{"formula": "tetragonal ZrPbTe", "sg": "P4/nmm", "xc": "PET-OMAD-S (machine-learned potential)", "elastic constant C44 [GPa]": 38.51, "Poisson's ratio (Hill average)": 0.283, "longitudinal speed of sound in a polycrystal [km/s]": 3.865, "transverse speed of sound in a polycrystal [km/s]": 2.127, "elastic Debye temperature [K]": 241.4}
{"formula": "Li4SrAs2", "sg": "R-3m", "xc": "PET-OMAD-S (machine-learned potential)", "elastic constant C44 [GPa]": 23.74, "Poisson's ratio (Hill average)": 0.173, "longitudinal speed of sound in a polycrystal [km/s]": 4.873, "transverse speed of sound in a polycrystal [km/s]": 3.065, "elastic Debye temperature [K]": 378.1}